Computed values

| Crystal | Case | Method | Remark | Initial-state O 1s core-level binding energy shift relative to the O average in the defect-free film [eV] | Initial-state O 1s core-level binding energy shift relative to the same atom in the defect-free structure [eV] |
|---|---|---|---|---|---|
| amorphous In-Ga-Zn oxide (In:Ga:Zn = 3:1:1) | O atom (bonded to 3 In and 1 Ga; 3.20 Å from the defect) at an O vacancy holding two H (charge 0; as two H on metals; the missing O was bonded to 1 In and 2 Ga; nearest metals Ga at 2.0 Å, Ga at 2.2 Å, In at 2.7 Å, In at 3.4 Å and In at 3.6 Å) | r²SCAN | not checked against measurements; a learned potential made the glass; with the core hole its sign may differ | 0.14 | 0.41 |
| amorphous InZnO_x (In/Zn = 1/5) | O atom (bonded to 1 In and 3 Zn; 2.91 Å from the defect) at an O vacancy with one H 2.7 Å away (charge -1; as H on metal; the missing O was bonded to 4 Zn; the metals nearest to the vacant site are Zn at 1.6 Å, Zn at 1.7 Å, Zn at 1.7 Å, Zn at 2.8 Å and Zn at 3.1 Å) | r²SCAN | not checked against measurements; a learned potential made the glass; metals trap two of the electrons, and in HSE06 such forms are almost never as stable as charge +1; without the cell's charged background, about 0.2 eV higher per unit of positive charge; with the core hole its sign may differ | 0.03 | 0.13 |